Computed values

With r²SCAN+rVV10 shifted to the HSE06 gap, we obtain for ordered Sr$_3$Sb$_{1.5}$P$_{0.5}$ in P2$_1$/c a refractive index at 589 nm (at 6° from a) of 3.51, a refractive index at 589 nm (nearly perpendicular to the ab plane) of 3.67 and a refractive index at 589 nm (along b) of 3.83.